Calculated properties

Crystal	Case	Functional	Remark	ΔBE(Ni 2p3/2) vs. the substrate peak [eV]	Initial-state contribution to the Ni 2p3/2 core-level shift relative to the substrate peak [eV]	Final-state term of ΔE_B(Ni 2p3/2) relative to the substrate peak [eV]
bare Pnma-NiSi(010) (shortest cell edge along b)	surface Ni atom (bonded to 5 Si, and to I of the adsorbate; level with the adsorbate-free surface's top heavy atom) beside intact adsorbed SiI4, at a coverage of 0.89/nm²	r2SCAN ΔSCF on r2SCAN+rVV10 geometries	its lab check passed, but had no case like this; the thin slab distorts; the surface is metastable, as it has a lower form; partly dissociated, with a bond stretched by over 18%; at best metastable, as a reacted form is lower	-0.95	-0.77	-0.18